Simulation summary

When In4NPAs2 [Cm] is calculated with PET-OMAD-S (machine-learned potential), the arithmetic mean of the Voigt and Reuss shear moduli is 27.92 GPa, the E_Hill is 73.42 GPa, the Voigt-Reuss-Hill Poisson ratio ν_VRH is 0.315, the hardness (Vickers, empirical estimate) is 4.215 GPa, the speed of sound (longitudinal, polycrystalline) is 4.268 km/s and the vt (polycrystal) is 2.218 km/s. We ran SevenNet-l3i5 (machine-learned potential) on MgZrInC [#187] and found that its arithmetic mean of the Voigt and Reuss shear moduli is 27.79 GPa, its E_Hill is 72.45 GPa, its elastic stiffness constant C11 is 138.9 GPa, its elastic stiffness constant C12 is 46.81 GPa, its elastic stiffness constant C13 is 28.66 GPa and its elastic stiffness constant C33 is 87.26 GPa. We ran MACE-MPA-0 (machine-learned potential) on AlNbO4 [Pmn21] and found that its arithmetic mean of the Voigt and Reuss shear moduli is 41.83 GPa, its E_Hill is 112.7 GPa, its Voigt-Reuss-Hill Poisson ratio ν_VRH is 0.347, its speed of sound (longitudinal, polycrystalline) is 6.944 km/s, its vt (polycrystal) is 3.364 km/s and its ΘD (elastic) is 469.6 K. We ran MACE-MPA-0 (machine-learned potential) on ordered Mg₀.₇₅Zn₀.₂₅O [#221] and found that its arithmetic mean of the Voigt and Reuss shear moduli is 99.88 GPa, its E_Hill is 247.1 GPa and its total energy with respect to the C2/m structure is -2.77 meV atom⁻¹. When ordered In₀.₅Ga₀.₅N [#115] is calculated with MACE-MPA-0 (machine-learned potential), the arithmetic mean of the Voigt and Reuss shear moduli is 58.36 GPa, the E_Hill is 150.8 GPa, the elastic stiffness constant C11 is 219.1 GPa, the elastic stiffness constant C12 is 39.69 GPa, the elastic stiffness constant C13 is 98.79 GPa and the elastic stiffness constant C33 is 178.5 GPa. When CuAlTe2 [P3m1] is calculated with PBEsol (remark: doubtful), the arithmetic mean of the Voigt and Reuss shear moduli is 14.58 GPa, the E_Hill is 40.18 GPa, the elastic stiffness constant C11 is 73.39 GPa, the elastic stiffness constant C12 is 56.94 GPa, the elastic stiffness constant C13 is 31.26 GPa and the elastic stiffness constant C33 is 109.9 GPa. When TaSi₂C₃ [#156] is calculated with MACE-MPA-0 (machine-learned potential), the arithmetic mean of the Voigt and Reuss shear moduli is 77.42 GPa, the E_Hill is 203.2 GPa, the elastic stiffness constant C11 is 321.3 GPa, the elastic stiffness constant C12 is 118.0 GPa, the elastic stiffness constant C13 is 116.6 GPa and the elastic stiffness constant C33 is 282.4 GPa. We ran SevenNet-0 (machine-learned potential) on SnPb₂O₆ [#12] and found that its arithmetic mean of the Voigt and Reuss shear moduli is 36.11 GPa, its E_Hill is 93.88 GPa, its Voigt-Reuss-Hill Poisson ratio ν_VRH is 0.300, its speed of sound (longitudinal, polycrystalline) is 3.849 km/s, its vt (polycrystal) is 2.058 km/s and its ΘD (elastic) is 286.6 K. When BaZrO₂ [#160] is calculated with SevenNet-0 (machine-learned potential), the arithmetic mean of the Voigt and Reuss shear moduli is 21.70 GPa, the E_Hill is 60.01 GPa, the elastic stiffness constant C11 is 134.7 GPa, the elastic stiffness constant C12 is 101.7 GPa, the elastic stiffness constant C13 is 50.43 GPa and the elastic stiffness constant C33 is 114.5 GPa. We ran MACE-MPA-0 (machine-learned potential) on HgZn3S2Se2 [P3m1] and found that its arithmetic mean of the Voigt and Reuss shear moduli is 24.09 GPa, its E_Hill is 63.40 GPa, its elastic stiffness constant C11 is 89.84 GPa, its elastic stiffness constant C12 is 44.47 GPa, its elastic stiffness constant C13 is 34.96 GPa and its elastic stiffness constant C33 is 108.5 GPa. We ran PBE+D3 on CuPt-ordered InAlP2 [R3m] and found that its arithmetic mean of the Voigt and Reuss shear moduli is 37.99 GPa, its E_Hill is 96.94 GPa, its elastic stiffness constant C11 is 129.8 GPa, its elastic stiffness constant C12 is 46.51 GPa and its elastic stiffness constant C13 is 38.49 GPa. When NaBiO₃ [#12] is calculated with PBEsol, the arithmetic mean of the Voigt and Reuss shear moduli is 23.87 GPa, the E_Hill is 62.45 GPa, the total energy with respect to the R3̄c structure is -26.94 meV atom⁻¹, the Voigt-Reuss-Hill Poisson ratio ν_VRH is 0.308 and the speed of sound (longitudinal, polycrystalline) is 3.755 km/s. When AuAgIn₃ [#5] is calculated with MACE-MPA-0 (machine-learned potential), the arithmetic mean of the Voigt and Reuss shear moduli is 7.02 GPa, the E_Hill is 20.05 GPa, the Voigt-Reuss-Hill Poisson ratio ν_VRH is 0.427, the speed of sound (longitudinal, polycrystalline) is 2.463 km/s, the vt (polycrystal) is 0.878 km/s and the ΘD (elastic) is 103.4 K. When ZnGeN2 [P3m1] is calculated with PET-OMat-S (machine-learned potential), the arithmetic mean of the Voigt and Reuss shear moduli is 80.03 GPa, the E_Hill is 202.2 GPa, the elastic stiffness constant C11 is 255.0 GPa, the elastic stiffness constant C12 is 99.24 GPa, the elastic stiffness constant C13 is 66.10 GPa and the elastic stiffness constant C33 is 309.1 GPa. We ran PET-MAD-S 1.6 (machine-learned potential) on CuAlPt₂F₁₂ [#2] and found that its arithmetic mean of the Voigt and Reuss shear moduli is 25.10 GPa, its E_Hill is 61.66 GPa, its Voigt-Reuss-Hill Poisson ratio ν_VRH is 0.229, its speed of sound (longitudinal, polycrystalline) is 3.421 km/s, its vt (polycrystal) is 2.029 km/s and its ΘD (elastic) is 291.7 K. When CrMoN₂ [#164] is calculated with MACE-MPA-0 (machine-learned potential), the arithmetic mean of the Voigt and Reuss shear moduli is 191.5 GPa, the E_Hill is 497.2 GPa, the elastic stiffness constant C11 is 628.1 GPa, the elastic stiffness constant C12 is 268.4 GPa, the elastic stiffness constant C13 is 291.6 GPa and the elastic stiffness constant C33 is 755.3 GPa.